Computed values

r²SCAN gives C2 Ga1 Nb3 (P6_3/mmc, no. 194) a mean Bader charge (Nb) of 1.43 e, a mean Bader charge (Ga) of -0.63 e and a mean Bader charge (C) of -1.84 e. r²SCAN predicts that Ga3 La1 (P6_3/mmc, no. 194) has a mean Bader basin volume (La) of 23.3 Å³ and a mean Bader basin volume (Ga) of 21.1 Å³. HSE gives RbVOF3 (Pbam) a computed least direct gap of 4.40 eV. r²SCAN predicts that Se1 Sn3 Ti5 (P6_3/mcm, no. 193) has a resistivity times mean free path along worst axis of 34.0 ×10⁻¹⁶ Ω m². r²SCAN gives Ge3 Mg1 P1 Rh6 (P-6m2, no. 187) a states at the Fermi level per eV per atom of its element (Rh 4d) of 0.50, a states at the Fermi level per eV per atom of its element (Ge 4s) of 0.038, a states at the Fermi level per eV per atom of its element (Ge 4p) of 0.18 and a states at the Fermi level per eV per atom of its element (P 3p) of 0.14. r²SCAN gives YNiSn2 (Immm) a field gradient Vzz (Ni) of 1.70 ×10²¹ V/m², a field gradient's asymmetry (Ni) of 0.80, a quadrupole coupling size (Ni) of 6.66 MHz and a highest NQR line (Ni) of 3.67 MHz. r2SCAN+rVV10 gives C6H4ClIO2S (P2_1/c, no. 14) an electrons per atom (filled shells, S 3p) of 1.6, a band centre from the valence band top (filled shells, S 3p) of -7.21 eV, an electrons per atom (filled shells, I 5p) of 4.9, a band centre from the valence band top (filled shells, I 5p) of -1.16 eV, an electrons per atom (filled shells, Cl 3p) of 5.2 and a band centre from the valence band top (filled shells, Cl 3p) of -2.86 eV. r²SCAN predicts that As1 Pt1 Sm1 (P6_3/mmc, no. 194) has an elastic constant (C11) of 228 GPa, an elastic constant (C12) of 131 GPa, an elastic constant (C13) of 67.2 GPa, an elastic constant (C33) of 146 GPa and an elastic constant (C44) of 49.2 GPa. r²SCAN gives Au4 Ba3 Ge4 (Immm, no. 71) a nearest neighbours (Ge–Ge) of 2.51 Å, a nearest neighbours (Au–Ge) of 2.62 Å and a nearest neighbours (Ba–Au) of 3.45 Å. r2SCAN+rVV10 predicts that C28H34Cl4Cu2N4O2 (P1, no. 1) has an energy above hull of 190 meV/atom, a cohesive energy of 4.70 eV/atom and a density of 1.71 g/cm³. r²SCAN gives HfPdPtGa (F-43m) a mean Bader basin volume (Hf) of 12.3 Å³, a mean Bader basin volume (Pd) of 17.9 Å³, a mean Bader basin volume (Pt) of 21.8 Å³ and a mean Bader basin volume (Ga) of 13.4 Å³. r²SCAN predicts that B1 Ir2 Rh4 Zr2 (I4/mmm, no. 139) has a bulk modulus of 256 GPa. r²SCAN gives Ta2O5 (P2/m) a formation energy of -3.06 eV per atom. As measured, Ta2O5 (phase not stated) has a formation enthalpy of -489 kcal/mol (298 K). r²SCAN gives Rh2 Sb1 Sn1 (P2_1/m, no. 11) a reflectance (450 nm) of 47 %, a reflectance (550 nm) of 52 %, a reflectance (633 nm) of 55 % and a reflectance (650 nm) of 55 %. r2SCAN+rVV10 predicts that K3CePu3Se8 (R-3m) has a magnetisation of 0.37 T and a spin polarisation at Fermi level of 100 %. r²SCAN gives ordered RhGa0.5Al0.5 (P4/mmm, no. 123) a mean Bader charge (Rh) of -1.37 e, a mean Bader charge (Ga) of 0.65 e and a mean Bader charge (Al) of 2.09 e. r²SCAN gives C1 Ga1 Ti3 (P4/mbm, no. 127) a bulk modulus of 165 GPa. r²SCAN predicts that CoRh3As4 (Pm) (remark: metallic, and in good metals electrons carry most of the heat) has a bulk over shear modulus of 2.27, a longitudinal sound speed of 5.27 km/s, a transverse sound speed of 2.78 km/s, a mean sound speed of 3.11 km/s, a Debye temperature of 374 K and a minimum lattice thermal conductivity of 0.98 W/(m K). r2SCAN+U gives Cr1 O6 Sn1 Zr1 (P4_2nm, no. 102) a sizes of spin moments (with spin-orbit coupling, Cr) of 1.76 μB. HSE gives Hf5 K4 O12 (P-3m1, no. 164) a computed least direct gap of 4.73 eV, a computed band gap with spin-orbit coupling of 4.73 eV and a computed least direct gap with spin-orbit coupling of 4.73 eV. r²SCAN predicts that Mg2AgZn6 (C2/m) (remark: metallic, and in good metals electrons carry most of the heat) has a bulk over shear modulus of 2.73, a longitudinal sound speed of 4.22 km/s, a transverse sound speed of 2.09 km/s, a mean sound speed of 2.35 km/s, a Debye temperature of 276 K and a minimum lattice thermal conductivity of 0.73 W/(m K). r²SCAN gives In3 Mg8 (C2/m, no. 12) (remark: metallic, and in good metals electrons carry most of the heat) a bulk over shear modulus of 2.11, a longitudinal sound speed of 4.47 km/s, a transverse sound speed of 2.41 km/s, a mean sound speed of 2.69 km/s, a Debye temperature of 284 K and a minimum lattice thermal conductivity of 0.65 W/(m K). r²SCAN gives PtZn2Al (Pmmn) a reflectance (450 nm) of 54 %, a reflectance (550 nm) of 54 %, a reflectance (633 nm) of 56 % and a reflectance (650 nm) of 56 %. r2SCAN+rVV10 predicts that CuGaGeTe4 (I-4) has a gap slope with pressure of -67.7 meV/GPa, a computed gap slope with log volume of 2.67 eV, a computed least direct gap slope with log volume of -1.25 eV and a hydrostatic bulk modulus of 39.5 GPa. r²SCAN gives ordered LaPd2As0.5P1.5 (P-4m2, no. 115) a plasma frequency of 3.91 eV, a rms Fermi velocity of 6.01 ×10⁵ m/s, a resistivity times mean free path of 19.9 ×10⁻¹⁶ Ω m², a lowest plasma frequency of 2.73 eV, a highest plasma frequency of 4.39 eV and a resistivity times mean free path along best axis of 15.5 ×10⁻¹⁶ Ω m². r2SCAN+rVV10 gives Bi1 La1 Sn2 (P4/mmm, no. 123) a reflectance (450 nm) of 64 %, a reflectance (550 nm) of 67 %, a reflectance (633 nm) of 68 % and a reflectance (650 nm) of 68 %. r²SCAN gives Cr1 Ni6 Sn1 (P4/mmm, no. 123) a volume of 11.7 Å³ per atom. r²SCAN predicts that Ba8 Ca3 (C2/m, no. 12) has an elastic constant (C11) of 24.8 GPa, an elastic constant (C12) of 1.1 GPa, an elastic constant (C13) of 5.1 GPa, an elastic constant (C22) of 18.8 GPa, an elastic constant (C23) of 6.8 GPa and an elastic constant (C33) of 16.2 GPa. r²SCAN predicts that As1 Bi3 Ni18 S16 (I4/mmm, no. 139) has a resistivity times mean free path along worst axis of 64.6 ×10⁻¹⁶ Ω m². r²SCAN predicts that Al8 Ba3 La1 (R3m, no. 160) has a formation energy of -0.30 eV per atom. r²SCAN predicts that Fe6 Mn1 P4 (P-6m2, no. 187) has an interband ε2 (3 eV) of 13 and an interband ε2 (5 eV) of 9.9. r2SCAN+rVV10 predicts that ordered Rb0.5Li0.5NpTe2 (Cmcm, no. 63) has a mean Bader basin volume (Rb) of 28.9 Å³, a mean Bader basin volume (Li) of 3.7 Å³, a mean Bader basin volume (Np) of 24.3 Å³ and a mean Bader basin volume (Te) of 48.9 Å³.